{"formula": "TaW3Se5Te3", "sg": "Pm", "xc": "vdW-DF-cx", "calculated band gap [eV]": 0.0}
{"formula": "TiRuP", "sg": "P-62m", "case": "at 2 GPa", "xc": "PW91", "calculated band gap [eV]": 0.0, "experiment": "TiRuP (C22 (Fe2P type), P-62m) at ambient pressure: band gap 0 eV (a metal, no gap)"}
{"formula": "KNbO3", "sg": "Amm2", "xc": "GW (G₀W₀@PBE)", "calculated band gap [eV]": 3.2}
{"formula": "TaNb2AsO10", "sg": "No. 38", "xc": "HSE06", "calculated band gap [eV]": 4.4}